Compound & Symmetry & Method & Lightness (L*) & CIELAB a* & b* value & Chroma (C*$_{ab}$) \\
\hline
HoRh3B2 & P6/mmm & r2SCAN & 78 & 1 & 7 & 7 \\
Mg$_{2}$PtGa$_{8}$ & P4/mmm & r2SCAN & 91 & -1 & 0.00 & 1 \\
SrAg4Al6 & P-6m2 & r2SCAN & 84 & 4 & 1 & 4 \\
Ca$_{2}$Pd$_{3}$Ga$_{4}$Sn & P$\bar{4}$m2 & r2SCAN & 80 & 6 & 9 & 11 \\
La$_{4}$SbAs$_{2}$Se & P2/m & r²SCAN+rVV10 & 63 & 0.00 & -1 & 1 \\
SrAu2 & I41/amd & r2SCAN & 75 & -5 & -3 & 6 \\
BaLaPt$_{2}$ & R$\bar{3}$m & r2SCAN & 66 & 3 & -6 & 7 \\
HgMo6S8 & R-3 & r2SCAN & 72 & 2 & -1 & 3 \\
SrPt$_{2}$Si & P6$_{2}$22 & r2SCAN & 70 & -2 & -4 & 5 \\
SrPd$_{3}$Si & P4/nmm & r2SCAN & 80 & -3 & 9 & 10 \\
Sr$_{2}$MgAu$_{2}$ & Immm & r2SCAN & 83 & 5 & 2 & 5 \\
ordered Hf$_{0.5}$Ti$_{0.5}$Pt & Amm2 & r2SCAN & 78 & 1 & 4 & 5 \\
CaLaMgAl & F$\bar{4}$3m & r2SCAN & 84 & -3 & -3 & 4 \\
HfTiRh & P4/nmm & r2SCAN & 82 & -3 & 13 & 13 \\
SrPdO(PO$_{4}$) & C2/c & r2SCAN & 52 & -14 & -4 & 15 \\
ordered Hf$_{0.5}$Ti$_{0.5}$As$_{0.5}$P$_{0.5}$ & P$\bar{3}$m1 & r2SCAN & 75 & 2 & 4 & 4 \\
YPt$_{2}$In$_{5}$ & Immm & r2SCAN & 84 & -3 & 2 & 3 \\
ordered HfTa$_{0.5}$Nb$_{0.5}$Ge & Immm & r2SCAN & 78 & -3 & 2 & 4 \\
CsCl-type VRu & - & r2SCAN & 80 & 4 & -5 & 6 \\
La$_{4}$ZnGaO & Cmcm & r2SCAN & 79 & 0.00 & 0.00 & 0.00 \\
Sc$_{6}$MnGa$_{2}$ & P$\bar{6}$2m & r2SCAN & 71 & 3 & -1 & 3 \\
Ba$_{2}$BiZnO$_{6}$ & Fm$\bar{3}$m & r2SCAN & 37 & 0.00 & -7 & 7 \\
ScMgZr2 & P4/mmm & r2SCAN & 82 & -2 & 4 & 4 \\
Ag$_{5}$Ga$_{3}$ & P$\bar{4}$m2 & r2SCAN & 88 & 0.00 & -1 & 1 \\